r2SCAN run on MnCoGa2 (P4/mmm) finished: mean energy of a set of vacancies = 0.45 eV